First-principles data

| Formula | Symmetry | Functional | Mean atomic volume [Å³ per atom] |
|---|---|---|---|
| HfPdAu2 | Pmmn | r²SCAN+rVV10 | 17.0 |
| ordered Al₀.₇₅Ga₁.₂₅NP | #1 | PET-MAD-S 1.6 (machine-learned potential) | 15.1 |
| CuKSi₂ | #123 | HSE06 hybrid DFT | 41.6 |
| Pd₂Te | #139 | r2SCAN meta-GGA | 17.9 |
| Cu₅Rh | #6 | PET-OMAD-S (machine-learned potential) | 11.8 |
| PbGe₂Si₅ | #42 | SevenNet-0 (machine-learned potential) | 23.5 |
| Ca2BiF | P4/nmm | SevenNet-0 (machine-learned potential) | 25.3 |
| Sn₂Al₂Si₂O₁₁ | #2 | r²SCAN+D3(BJ) | 13.9 |